{"formula": "LaAlPAs", "sg": "R3m", "xc": "r²SCAN", "density [g/cm³]": 3.885, "mean distance to the nearest neighbour [Å]": 2.573, "lattice constant a [Å]": 4.249, "lattice constant c [Å]": 44.57, "mean distance from the La site to its 4 nearest neighbours [Å]": 2.823}
{"formula": "Cs2RbKF4", "sg": "P2/m", "xc": "HSE", "density [g/cm³]": 3.962, "mean distance to the nearest neighbour [Å]": 2.847, "lattice constant a [Å]": 7.091, "lattice constant b [Å]": 4.095, "lattice constant c [Å]": 7.133, "β of the conventional cell [°]": 109.3}